Task: estimate the HSE result for Zn3TeO6 (space group R3).
Answer: high-frequency dielectric constant 3.94, n 1.99, refractive index anisotropy (Δn) 0.034, sub-gap reflectivity R 0.109 and electronic part of the polarisability (α_el) 12.7 Å³ per formula unit

Q: What does HSE give for NaSbP2S6 (space group P21)?
A: The high-frequency dielectric constant is 5.22, the n is 2.28, the refractive index anisotropy (Δn) is 0.123, the sub-gap reflectivity R is 0.153 and the electronic part of the polarisability (α_el) is 33.1 Å³ per formula unit.

Task: estimate the r²SCAN result for AgBi(SeO₄)₂ (space group I4̄, #82).
Answer: high-frequency dielectric constant 4.60, ionic dielectric constant ε_ion 25.7, n 2.15, refractive index anisotropy (Δn) 0.036, sub-gap reflectivity R 0.133 and electronic part of the polarisability (α_el) 20.1 Å³ per formula unit

Q: What does r2SCAN and PBEsol+U give for MnV₂Se₄ (space group C2/m, #12)?
A: The high-frequency dielectric constant is 20.2, the ionic dielectric constant ε_ion is 3.65, the n is 4.50, the refractive index anisotropy (Δn) is 1.578, the sub-gap reflectivity R is 0.405 and the electronic part of the polarisability (α_el) is 29.1 Å³ per formula unit.